Calculated properties

With PBEsol on HSE06 geometries, we obtain for the (Zr_Hf–V_O) defect complex in m-HfO₂ (charge +1, spin 1/2, on the O site with 3 Hf at a mean 2.08 Å, about C1 symmetry, nucleus: Hf with 6 O at 2.03 to 2.22 Å, 3.43 Å from the atom with the most spin) (remark: the isotropic part lacks core polarization) an isotropic hyperfine coupling constant of ¹⁷⁷Hf of 61.7 MHz and a ¹⁷⁷Hf dipolar HFC A_dip (A∥ = A_iso + 2A_dip) of 9.10 MHz.